CuCoTi2 (space group No. 123), (100) plane strained biaxially by +1% / r2SCAN / electronic DOS in a window of about ±0.2 eV centered on the Fermi energy: 0.751 states/eV per atom / average electron speed at the Fermi level: 3.187 10⁵ m/s / highest spin moment of any atom: 1.333 μB